Calculated properties

compound  space group  method  result
orthorhombic Mg(OH)F  Pnma, No. 62  r²SCAN  calculated direct band gap 5.73 eV
cubic Rb₃TlF₆  Fm3̄m, No. 225  r2SCAN0  calculated direct band gap 7.31 eV; ρ 4.50 g/cc; energy relative to the most stable decomposition products 57 meV per atom
tetragonal K₂FeGaO₄  I4̄, No. 82  r2SCAN+rVV10  calculated direct band gap 2.49 eV
K2PdBr2Cl4  I4/mmm  HSEsol  calculated direct band gap 1.90 eV; ρ 3.35 g/cc; energy relative to the most stable decomposition products 4 meV per atom